collision-limit rate theory on ωB97M-V//ωB97X-D3(BJ) gives the gas-phase protolysis Al(NH2)Cl2 + NH3 → Al(NH2)2Cl + HCl (remark: this method missed its lab check on rates; no saddle was found, and the real rate may be far lower; the pair may be trapped as a complex) an upper limit to log₁₀ k at 100 °C (high-pressure limit, k in cm³ molecule⁻¹ s⁻¹) of -18.4, an upper limit to log₁₀ k at 200 °C (high-pressure limit, k in cm³ molecule⁻¹ s⁻¹) of -16.5, an upper limit to log₁₀ k at 300 °C (high-pressure limit, k in cm³ molecule⁻¹ s⁻¹) of -15.1 and an upper limit to log₁₀ k at 400 °C (high-pressure limit, k in cm³ molecule⁻¹ s⁻¹) of -14.2.
HSE06 ΔSCF on r2SCAN geometries predicts that the hafnium-strontium pair (HfLa–SrLa) in hexagonal La2O3 (P-3m1, no. 164) (charge -2, on the O site with 4 La at 2.37 to 2.45 Å, atom: Hf with 6 O at 2.08 to 2.18 Å, part of the defect) (remark: such values missed their lab check, which had only other elements; the frozen core may make Hf's shifts 10 to 20% too large) has a Hf 4f XPS chemical shift vs. Hf on the La site (q = +1) of -0.68 eV.
optB88-vdW//rev-vdW-DF2 predicts that the reaction Ru(C6H6)* → Ru(cyclo[CCHCHCHCHCH])* + H* on Ru/Si-terminated CsCl-type RuSi(110) precovered with 14.4 Si per nm² (0.97 nm² cell) (remark: this method puts whole depositions too far uphill; the surface itself rearranges) has a surface reaction energy ΔE, each adsorbate in its own cell of 0.42 eV.
binary-encounter-Bethe (BEB) theory on Hartree-Fock orbitals with an ωB97M-V threshold predicts that gaseous RuH(CO)3 (name: tricarbonylhydridoruthenium) (remark: not checked against measurements) has a total electron-impact ionization cross section at 10 eV of 0.0621 Å².
CCSD(T)//ωB97X-D3(BJ) predicts that the gas-phase dissociative ionization e⁻ + Zr(NMe2)2 → Zr(NMe2)⁺ (rearranged) + NMe2 + 2 e⁻ (remark: not checked against measurements; a ground state's spin is unsure) has a thermochemical threshold E_th(0 K) of 9.71 eV.
r2SCAN gives substitutional Te on the As site at the As-core vacancy-type Frank partial in AsGa (F-43m, no. 216) (Burgers vector 1/3⟨111⟩, line along ⟨110⟩, fault plane (111), lowest core structure found, one defect per 16.0 Å of line) (remark: this method missed its lab check in Si; includes the potential of a charged line, which depends on the cell) an E_b to the dislocation (q = +1, E_b > 0 attractive) of 0.62 eV.
LDA predicts that perovskite CaTiO3 with 1 Ca replaced by Nd and 1 Ti by Al in a supercell of 8 formula units (one quasi-random cell, stress-free, space group P1, pseudocubic axes a ≤ b ≤ c) (remark: not checked against measurements) has a lattice parameter along the a axis of 3.758 Å, a lattice constant b of 3.764 Å, a unit cell parameter c of 3.772 Å and a V_f.u. of 53.35 Å3.
ωB97M-V/SMD//B3LYP-D4 gives the breaking of the silicon-silicon bond in Si(SiH3)(OH)2-SiH3 (a molecular model of silicon) by the HF2⁻ ion in water (6 further explicit waters, etchant at 1 mol/L, associative path) (remark: this method missed its lab check) a gas-phase electronic contribution to the activation free energy at 25 °C of -21.4 kJ/mol, a continuum solvation component of the Gibbs free energy barrier at 25 °C of 19.1 kJ/mol, a zero-point energy contribution to the Gibbs free energy of activation at 25 °C of 4.0 kJ/mol, a thermal enthalpy correction to ΔG‡ (excluding ZPE) at 25 °C of -1.2 kJ/mol and a contribution of the entropy of activation to ΔG‡ at 25 °C (−TΔS‡) of 56.6 kJ/mol.
rev-vdW-DF2 predicts that Si2Cl6 adsorbed on Si-terminated TaSi2(10-12) precovered with 6.5 CH3O per nm² (1.53 nm² cell) (remark: this method missed its lab check on clean surfaces) has an E_ad (negative = bound) of -0.39 eV and a change in adsorption energy relative to the clean surface (positive = weaker binding) of 0.13 eV.
HSE06 ΔSCF on r2SCAN+rVV10 geometries gives an O atom (bonded to C, and to Zn of the surface) of intact adsorbed acetic acid on bare zinc-blende ZnS(110) (coverage 0.82 per nm²) (remark: not checked against measurements) a ΔBE(O 1s) vs. O bonded to C in AcOH(g) of -0.14 eV.
r2SCAN with a full core hole gives the mean spectrum of 8 random O atoms in amorphous InGaZnO4 of low density (4.75 g/cm³) (defect-free, quenched sample 6, 1 eV broadening, energy scale calibrated to ZnO's measured peak) (remark: such values missed their lab check; a learned potential made the glass) a rising-edge energy at 0.25 Mb in the O K-edge absorption spectrum of 531.52 eV, an intensity-weighted mean energy of the O K-edge absorption (528–548 eV) of 538.44 eV, an O K-edge XAS peak position (1st of 2 peaks) of 533.9 eV and an energy of the 2nd of 2 peaks in the O K-edge XANES of 538.8 eV.
r2SCAN ΔSCF gives a Ga atom (neighbours O at 1.83, 1.85, 1.87 and 1.88 Å; nearest metal Ga at 2.87 Å; 3.97 Å from the defect) at interstitial H (charge +1; as a hydroxyl; nearest metals Ga at 2.3 Å, Ga at 2.4 Å, Ga at 2.6 Å, Zn at 2.6 Å and Zn at 3.0 Å) in amorphous GaZnO_x (Ga/Zn = 2/1) (remark: not checked against measurements; a learned potential made the glass; without the cell's charged background, about 0.2 eV higher per unit of positive charge) a Ga 2p core-level shift (CLS) from the mean Ga binding energy in the pristine film of 0.07 eV.
ωB97M-V//ωB97X-D3(BJ) predicts that the gas-phase ion-pair formation e⁻ + MnCp(CO)(NCMe) → MnCp(NCMe)⁻ + CO⁺ + e⁻ (NCMe: acetonitrile) (remark: not checked against measurements; a ground state's spin is unsure; spin-contaminated) has a thermochemical threshold E_th(0 K) of 14.29 eV.
r2SCAN on r2SCAN+rVV10 geometries gives a surface O atom (bonded to H and 2 Hf; donating an H bond to Br; 0.2 Å below the adsorbate-free surface's top heavy atom) beside reacted HBr (split into Br (on Hf) and H (on O)) on hydroxylated monoclinic HfO2(001) surface (7.6 bridging OH/nm²) (coverage 0.95 per nm²) (remark: other products may be lower) a Bader atomic charge q(O) in the electronic ground state of -1.39 e and a Bader atomic charge q(O) in the core-hole final state, hole charge counted of -0.86 e.
PBEsol on r2SCAN geometries gives sodium diffusion via vacancies in Al2Pt (Fm-3m, no. 225) (on Al's site, paired with a vacancy of Al) (remark: the same calculation in r2SCAN missed its lab check) a diffusion activation energy at constant vacancy concentration of 0.60 eV.
DD-r2SCAN predicts that a nitrogen atom occupying an oxygen lattice site (NO) in cubic O3Sc2 (Ia-3, no. 206) (net spin 1 μB at charge +2 and 0 μB at charge +1) (remark: such values missed their lab check) has a classical (Franck-Condon) emission energy for radiative electron capture at charge +2 of 2.94 eV, a vertical electron photoionization energy of the defect in charge state +1 of 5.69 eV, a vertical optical emission energy, defect to valence band, charge +1 before capture of 1.02 eV and a vertical hole photoionization energy of the defect in charge state +2 of 3.77 eV.
rev-vdW-DF2 predicts that the reaction CHCHCHCHCCH* → CHCHCCHCCH* + H* on Ir(100) (remark: not checked against measurements) has a surface reaction energy ΔE, each adsorbate in its own cell of -0.09 eV.
r2SCAN gives the (111) BeSe surface (F-43m, no. 216) (20.9 Å slab, with a stepped cut in a cell of 7.31 × 7.31 Å at 60°, on one of the slab's two faces, for the Be atom 2.42 Å below the outermost atom) (remark: may depend on the slab's thickness) a partial charge from Bader analysis of 1.61 e and a minimum Be-Se distance of 2.227 Å.
rev-vdW-DF2 gives the reaction Si2Cl6* → SiCl2SiCl3* + Cl* on Si-terminated PtSi(011) (axes b < a < c) precovered with 3.8 CH2CHCH2 per nm² (1.58 nm² cell) (remark: this method missed its lab check on clean surfaces' barriers; the barrier may be too high, as the path starts above the reactants' lowest state; the barrier may be too low, as DFT didn't follow the whole path) a forward barrier E_a,fwd, referenced to the adsorbed reactant of 1.22 eV and an E_a,app (from the gas-phase reactant) of 0.61 eV.
PBEsol ΔSCF on r2SCAN+rVV10 geometries gives a C atom (bonded to 3 H and N; one of 8 alike) of intact adsorbed Ti(NMe2)4 on clean (110) surface of tungsten (coverage 0.88 per nm²) (remark: not checked against measurements; at best metastable, as a reacted form is lower; the hole is probably overscreened in this small cell; a charge-transfer final state, so the main line may lie higher) a core-level C 1s binding-energy shift (relative to C bonded to 3 H and N in gaseous Ti(NMe2)4, a mean over 8 such atoms, after adding the adsorbate-free surface's work function) of 0.22 eV.
B3LYP-D4/C-PCM gives the aqueous cleavage of the Si-O bond of Si(OH)3-OSi(OH)3 (a cluster model of SiO2) by H3PO4 (4 further explicit waters, etchant at 1 mol/L, associative path) (remark: this method missed its lab check) a free energy difference at 25 °C between the two points that fix the ωB97M-V barrier (upper minus lower) of 60.9 kJ/mol.
harmonic transition-state theory on RPBE//rev-vdW-DF2 predicts that the reaction cyclo[CH(SiI3)CHCHCHCH]* → cyclo[CH(SiI2)CHCHCHCH]* + I* on Si/Ti-terminated C54-TiSi2(131) (axes a < b < c) (remark: close to its periodic image, so may depend on the cell's size; it probably has a faster way to split) has a log10 k_f(200 °C) in s⁻¹ of 10.3, a log10 k_f(300 °C) in s⁻¹ of 10.6, a log10 k_f(400 °C) in s⁻¹ of 10.8, a log10 of the reverse rate coefficient in s⁻¹ per surface site at 300 °C, for unit coverages of the reacting species of -4.8 and a log10 of the reactive sticking coefficient at 300 °C of -4.6.
r2SCAN+rVV10 gives the reaction Si-O + H2S → Si-SH + H-O of one molecule with one Si-O bond in organosilicate glass (SiCOH) with one methyl group to three Si (modelled as Si30C10O55H30) (lowest found in a search over such bonds) (remark: barely checked against measurements; the glass is a bond-switching model; probably about 0.2 eV too low, to judge by coupled cluster on molecules) a TS energy (relative to the isolated molecule and bare glass) of 1.15 eV.
r2SCAN with half a core hole predicts that an O atom (neighbours Zn at 1.90 Å (which has 4 O), In at 2.09 Å (6 O), In at 2.22 Å (6 O)) in amorphous InZnO_x (In/Zn = 5/1) (defect-free, quenched sample 6, 1 eV broadening, energy scale calibrated to ZnO's measured peak) (remark: not checked against measurements; a learned potential made the glass) has a maximum cross-section σ_max of the 1st of 3 O K-edge absorption peaks of 0.73 Mb, an O K-edge absorption cross section at the 2nd of 3 peaks of 0.92 Mb and an oxygen K-edge X-ray absorption cross section at peak 3 of 3 of 1.00 Mb.
HSE06 predicts that a cobalt atom occupying a magnesium lattice site (CoMg) in MgO (net spin 1 μB at charge +2 and 0 μB at charge +1) (remark: the spin is unsure) has a generalized coordinate change ΔQ, charge states +2/+1 of 0.97 amu^½ Å and a largest shift in atomic position between the relaxed +2 and +1 charge states of 0.06 Å.
PBEsol gives the I adatom on the (111) surface of Cu (Fm-3m, no. 225) (unreconstructed, with the B step (close-packed, with a triangular microfacet), on the vicinal (332) surface with terraces 11.7 Å wide, one I per 7.6 Å of step, with I at the step, bonded to 2 Cu of the step's edge, 2 Cu of the terrace and 1 Cu of the step's foot) (remark: converged only to about 0.04 eV) a change in work function (Φ − Φ_clean) of -0.06 eV.
rev-vdW-DF2 gives MoO2Br2 on Si-precovered (17.7 nm⁻²), Si-terminated Mo3Si(110) (1.35 nm² cell) (remark: this method missed its lab check on clean surfaces; the surface itself rearranges; an adsorbed state may be short-lived; it may split as it lands; the search may have missed a lower arrangement of the layer) a change in adsorption energy relative to the clean surface (positive = weaker binding) of 1.09 eV.
r2SCAN on HSE06 geometries gives the carbon-vacancy pair (CGe–VGe) in Ge (at the measured lattice, charge -3, spin 1/2, about Cs symmetry, nucleus: Ge with 4 Ge at 2.45 to 2.46 Å, 5.8 Å from the atom with the most spin, mean of 2 alike) (remark: the isotropic part lacks core polarization) an isotropic ⁷³Ge hyperfine constant of -2.37 MHz and a ⁷³Ge anisotropic hf coupling A_aniso (A∥ = A_iso + 2A_aniso) of -1.01 MHz.
RPBE predicts that Zn substituting for Al at the Σ5 (310)[001] symmetric tilt grain boundary in θ-CuAl2 (one solute atom per 0.91 nm²) (remark: not checked against measurements) has a segregation energy at the most stable site, relative to a substitutional site in bulk CuAl2 (negative = favorable segregation) of -0.17 eV.
r2SCAN gives hexagonal AlN (P63mc) in which Ge substitutes for 1.39% of the Al (dopant concentration 6.7×10²⁰ cm⁻³) (periodic array of neutral dopants, at the undoped r2SCAN lattice, no spin-orbit coupling) (remark: not checked against measurements) a net magnetisation per impurity atom of 1 Bohr magnetons, a magnetisation projected onto the Ge atom of 0.25 Bohr magnetons and a mag. moment on the atoms bonded to Ge of 0.45 Bohr magnetons.
PBE0-D3(BJ)/SMD//B3LYP-D4 predicts that F⁻ attack on the Si-N bond of SiF2-NH in the SiF2NH(SiH2NH) ring, a silicon nitride cluster model, in water (3 further explicit waters, etchant at 1 mol/L, associative path) (remark: this method missed its lab check; ωB97M-V's Si-N barriers are far below those from measured etch rates) has a Gibbs free energy barrier at 25 °C (largest rise from the reactants or any preceding minimum) of 34.0 kJ/mol and a decadic logarithm of the Eyring–Polanyi rate per bond in s⁻¹ at 25 °C with etchant at 1 mol dm⁻³ of 6.8.
binary-encounter-Bethe (BEB) theory on G0W0 levels//ωB97X-D3(BJ) gives gaseous SiFCl2 (name: dichlorofluorosilyl radical) (remark: not checked against measurements) a total electron-impact ionization cross section at 10 eV of 0.0154 Å², a total electron-impact ionization cross section at 12 eV of 0.179 Å², a total electron-impact ionization cross section at 15 eV of 1.09 Å², a total electron-impact ionization cross section at 20 eV of 3.36 Å², a total electron-impact ionization cross section at 30 eV of 6.71 Å² and a total electron-impact ionization cross section at 50 eV of 9.54 Å².